{"compound": "cubic yttria", "system": "H interstitial paired with Ca incorporated on the Y sublattice, most stable configuration of each charge state", "method": "HSEsol", "remark": "not checked against measurements", "relaxation volume in charge state +1 with the Fermi level at the valence band maximum [Å³]": 5.5, "defect relaxation volume in charge state +1 at EF = E_CBM [Å³]": 9.8}